compound, space group, functional, result
Ca6Ir5Al7, P63/mcm, DFT-r2SCAN, states at Fermi level with spin-orbit coupling 0.57 per eV per atom; cohesive energy with spin-orbit coupling 4.58 eV/atom
VRhIrGa, I-4m2, DFT-r2SCAN, log moment slope with log volume 3.61; hydrostatic bulk modulus 246 GPa
Ca3CuSi3, C2/m, DFT-r2SCAN, volume 21.4 Å³/atom
Mg2Rh4AlSn, P4/mmm, DFT-r2SCAN, interband ε2 (3 eV) 11; interband ε2 (5 eV) 8.7
Sr4MnPdO8, Cmmm, r²SCAN+U, formation energy -2.42 eV/atom
Sc2Zn5Sn, Cmcm, DFT-r2SCAN, "electrons per atom (filled shells, Sc 3d) 2.1; band centre from the Fermi level (filled shells, Sc 3d) -1.62 eV; electrons per atom (filled shells, Zn 3d) 10; band centre from the Fermi level (filled shells, Zn 3d) -7.55 eV; electrons per atom (filled shells, Sn 5s) 1.5; band centre from the Fermi level (filled shells, Sn 5s) -7.93 eV"
HfNbNi2Si4, P4mm, DFT-r2SCAN, calculated band gap 0.00 eV
YNi2As2, P4/nmm, DFT-r2SCAN, mean Bader basin volume (Y) 15.0 Å³; mean Bader basin volume (Ni) 13.2 Å³; mean Bader basin volume (As) 19.0 Å³
RhIrPd, Pmmn, DFT-r2SCAN, reflectance (450 nm) 76 %; reflectance (550 nm) 80 %; reflectance (633 nm) 81 %; reflectance (650 nm) 81 %
CoRh2Ga3, P4/mmm, DFT-r2SCAN, interband ε2 (0.5 eV) 35; interband ε2 (0.75 eV) 31; interband ε2 (1 eV) 27; interband ε2 (1.25 eV) 23; interband ε2 (1.5 eV) 20; interband ε2 (2 eV) 16
BiCuSe2, Pnma, r²SCAN+rVV10 shifted to the HSE06 gap, refractive index at long wavelengths 3.78; electronic permittivity 14.3; refractive index at 589 nm 4.71; birefringence at long wavelengths 0.151; birefringence at 589 nm 0.617; onset of direct absorption at 1 per μm 1.40 eV
Ca3Pt7Si2, R-3m, DFT-r2SCAN, absorption of a small sphere in water (400 to 700 nm) 22 μm²/μm³; absorption of a small sphere in water (700 to 1350 nm) 4.3 μm²/μm³
Pt3RhTe8, R-3m, r²SCAN+rVV10, absorption of a small sphere in water (400 to 700 nm) 14 μm²/μm³; absorption of a small sphere in water (700 to 1350 nm) 4.6 μm²/μm³
Ag2Ge3Te4, C2/m, r²SCAN+rVV10 shifted to the HSE06 gap, calculated onset above band gap 0.49 eV; onset of direct absorption at 10 per μm 1.28 eV; direct absorption at 589 nm 96 per μm; efficiency of an ideal solar cell 0.5 μm thick by direct absorption 14.3 %
Fe2Pd4Pt3, C2/m, DFT-r2SCAN, mean Bader charge (Fe) 0.92 e; mean Bader charge (Pd) -0.13 e; mean Bader charge (Pt) -0.44 e
Hf6PdTe2, P-62m, DFT-r2SCAN, width of hyperbolic range 0.05 eV; mean interband ε2 from 800 to 2500 nm 39